Computed values

W at the Σ5 (210)[001] symmetric tilt grain boundary in fcc Cu (substituting for Cu, 7.0 solute atoms per nm²) was studied in r2SCAN + Landauer transport (remark: this method missed its lab check on pure metals' clean boundaries; may not be converged), where its segregation-induced change in GB specific resistance equals 0.957 fΩ m², its AR equals 1.10 fΩ m², its average reflection probability R equals 56.0 % and its Landauer G/A equals 0.5098 ×10¹⁵ S/m².